## Ti5Te (Cmmm), (100) surface, 8.1 Å film
r2SCAN results
average nearest-neighbor distance ⟨d_NN⟩: 2.752 Å
film thickness measured between the outermost atomic centers: 6.378 Å
shortest interatomic distance d_min: 2.701 Å

## CdCl2-type nickel(IV) oxide, 2D sheet, 2 layers thick
HSE06+D3 results
average nearest-neighbor distance ⟨d_NN⟩: 1.846 Å
geometric thickness (center to center of the outermost atoms): 6.470 Å
mean layer spacing: 4.601 Å

## Ga2Al3As4Sb (Imm2, no. 44), (010) surface plane, 8.2 Å thick film
HSE06 results
average nearest-neighbor distance ⟨d_NN⟩: 2.461 Å
film thickness measured between the outermost atomic centers: 7.096 Å
shortest interatomic distance d_min: 2.425 Å

## LiTaCoAl (F-43m, no. 216), (110) surface plane, 8.3 Å thick film
r2SCAN results
average nearest-neighbor distance ⟨d_NN⟩: 2.461 Å
film thickness measured between the outermost atomic centers: 8.951 Å
shortest interatomic distance d_min: 2.358 Å

## Mg4IrPtIn2 (P-6m2, no. 187), (11-20) surface plane, 9.2 Å thick film
r2SCAN results
average nearest-neighbor distance ⟨d_NN⟩: 2.684 Å
film thickness measured between the outermost atomic centers: 7.794 Å
shortest interatomic distance d_min: 2.599 Å

## TiFeP (P-62m, no. 189), (10-10) surface plane, 15.3 Å thick film
PBEsol results
average nearest-neighbor distance ⟨d_NN⟩: 2.339 Å
film thickness measured between the outermost atomic centers: 14.26 Å
shortest interatomic distance d_min: 2.236 Å

## Ba2SiO4 (dibarium silicate) (P21/m, no. 11), (010) surface plane, 5.7 Å thick film
HSE06 results
average nearest-neighbor distance ⟨d_NN⟩: 1.891 Å
film thickness measured between the outermost atomic centers: 4.252 Å
shortest interatomic distance d_min: 1.622 Å

## AgAuCuSn, (010) film, about 9 Å thick (on the ordered crystal's own axes), with Pd for the outermost Ag
PBEsol results
average nearest-neighbor distance ⟨d_NN⟩: 2.699 Å
geometric thickness (center to center of the outermost atoms): 7.099 Å
shortest interatomic distance between a substituted site and the remainder of the film: 2.653 Å